Simulation summary

## substitutional platinum on an tungsten site in a-W₅₀Si₂₀N₃₀, mean over sites
RPBE on r²SCAN geometries results
remark: not checked against measurements; a learned potential made the glass; only 2 sites gave a value; sites were chosen for an easy hop of the host's atom
binding energy to a neighboring W vacancy (positive = attractive): 0.20 eV
ΔEa vs W self-diffusion, vacancy hop (barrier difference − binding): -1.10 eV